| Compound | Symmetry | Case | Theory | Remark | Direct multiphonon-emission cross section for valence-band hole capture at 300 K, q = -1 [cm²] | Direct multiphonon-emission cross section for valence-band hole capture at 150 K, q = -1 [cm²] | Direct multiphonon-emission cross section for valence-band hole capture at 450 K, q = -1 [cm²] | Direct multiphonon hole capture coefficient at 300 K for the defect in charge state -1 [cm³/s] | Thermal activation energy of σ_p near 300 K, hole capture by the defect in charge state -1 [eV] |
|---|---|---|---|---|---|---|---|---|---|
| 4H-SiC | P63mc, No. 186 | P_{C}–Mg_{Si} center, on the quasi-cubic site of C and the quasi-cubic site of Si, net spin 1 μB at charge 0 and 0 μB at charge -1 | HSE06 + one-dimensional multiphonon theory | from an extrapolated curve; such values missed their lab check badly, and real capture can be far faster | 1.3e-14 | 2.1e-14 | 1.2e-14 | 1.2e-07 | -0.01 |